Simulation summary

We ran DFT-HSE06 on the InBP2 (11-20) surface in P3m1, No. 156 (film thickness 3.6 Å) and found that its ionization energy is 5.6 eV. When a sheet of Sn4PtS8Se2 in Cm (1 layer) is calculated with optB88-vdW, the ionization energy is 6.5 eV. When the LaCuS2 (11-20) surface in P3m1, No. 156 (film thickness 12.1 Å) is calculated with TASK, the ionization energy is 3.7 eV. When the AgCd2GaSe4 (010) surface in Cm, No. 8 (film thickness 10.4 Å) is calculated with DFT-r2SCAN, the ionization energy is 5.6 eV. We ran DFT-PBEsol on a (001) film of ferrous fluoride (FeF2) (thickness ≈ 10 Å, Br substituted for the outermost F) and found that its ionization energy is 5.6 eV. When the ZnAlPS (11-20) surface in R3m, No. 160 (film thickness 9.6 Å) is calculated with r2SCAN+D3(BJ)-ATM, the ionization energy is 6.1 eV. We ran DFT-PBEsol on the KHBr2 (11-20) surface in P6_3/mmc, No. 194 (film thickness 5.1 Å) and found that its ionization energy is 7.1 eV. When the (001) surface plane of cadmium metagermanate (CdGeO3) in C2/c, No. 15 (film thickness 10.5 Å) is calculated with PBEsol+D3(BJ), the ionization energy is 6.6 eV. We ran rVV10 on a sheet of uranyl metaborate (UB2O6) in C2, No. 5 (3 layers thick) and found that its ionization energy is 8.2 eV. We ran SCAN on the baddeleyite-type titania (010) surface in P2_1/c, No. 14 (film thickness 4.9 Å) and found that its ionization energy is 7.0 eV. In the lab, TiO2 (phase not stated) shows an ionisation energy of 7.3 eV. When the ZnBi2O6 (10-10) surface in P-31m, No. 162 (film thickness 9.5 Å) is calculated with DFT-r2SCAN, the ionization energy is 7.1 eV. When a (001) film of CaCrO3 (thickness t ≈ 8 Å) is calculated with DFT-HSE06 (remark: not the ground state), the ionization energy is 6.6 eV.